Computed values

With r2SCAN+rVV10, we obtain for the band of the B-Cl stretch of Cl bonded to B and Ru (mixed with the Ru-B stretch of B bonded to two Cl and three Ru; one mode per cell) at the reacting site after the step BCl3 → BCl2* + Cl* on pristine Ru(0001) slab (supercell cross-section 1.0 nm²) (remark: such values missed their lab check in r2SCAN+rVV10; the product may have lower forms) a harmonic frequency of 590 cm⁻¹.